DFT results

PBEsol run on trigonal MgBi2O6 (space group P-31m) finished: lowest optical phonon at the zone centre (negative if imaginary) = 47.78 cm⁻¹
PBEsol run on As5P, sheet, +0.75% biaxial strain in its plane finished: lowest optical phonon at the zone centre (negative if imaginary) = -34.84 cm⁻¹
PBEsol run on monoclinic PdAuCu3 (space group C2/c) finished: lowest optical phonon at the zone centre (negative if imaginary) = 40.02 cm⁻¹
MACE-MPA-0 (machine-learned potential) run on monoclinic Ti2V4MoWC4 (space group Cm) finished: lowest optical phonon at the zone centre (negative if imaginary) = 114.0 cm⁻¹
MACE-MPA-0 (machine-learned potential) run on tetragonal BaCeMn2O6 (space group P4/mmm) finished: lowest optical phonon at the zone centre (negative if imaginary) = -72.44 cm⁻¹
PET-OMat-S+D3(BJ) (machine-learned potential) run on rhombohedral CdMgSeTe (space group R3m) finished: lowest optical phonon at the zone centre (negative if imaginary) = 35.10 cm⁻¹
PET-MAD-S 1.6 (machine-learned potential) run on orthorhombic MgZr4N5 (space group Immm) finished: lowest optical phonon at the zone centre (negative if imaginary) = 136.5 cm⁻¹
MACE-MPA-0 (machine-learned potential) run on Ni2AuIn (space group P4/mmm) finished: lowest optical phonon at the zone centre (negative if imaginary) = 88.01 cm⁻¹
r2SCAN run on rhombohedral Mo2CrMn3 (space group R-3m) finished: lowest optical phonon at the zone centre (negative if imaginary) = 136.1 cm⁻¹
PBEsol run on Ag6CdAl (space group P4/mmm) finished: lowest optical phonon at the zone centre (negative if imaginary) = 77.14 cm⁻¹
PET-OMat-S (machine-learned potential) run on tetragonal Cr4MgGa (space group P4/nmm) (remark: not the ground state) finished: lowest optical phonon at the zone centre (negative if imaginary) = 54.28 cm⁻¹
GFN1-xTB (tight binding) run on Al6PAs5 (space group R3) finished: lowest optical phonon at the zone centre (negative if imaginary) = 47.64 cm⁻¹
SevenNet-0+D3(BJ) (machine-learned potential) run on triclinic C6H6Al2F2O4 (space group P-1) finished: lowest optical phonon at the zone centre (negative if imaginary) = 68.15 cm⁻¹
SevenNet-l3i5 (machine-learned potential) run on tetragonal LuInH4F2 (space group I4/mmm) finished: lowest optical phonon at the zone centre (negative if imaginary) = -116.0 cm⁻¹
PBEsol run on tetragonal Ag5Au2 (space group I4/mmm) finished: lowest optical phonon at the zone centre (negative if imaginary) = 45.55 cm⁻¹
SevenNet-0 (machine-learned potential) run on tetragonal Ta2Co2AlBi (space group I-42d) finished: lowest optical phonon at the zone centre (negative if imaginary) = 53.61 cm⁻¹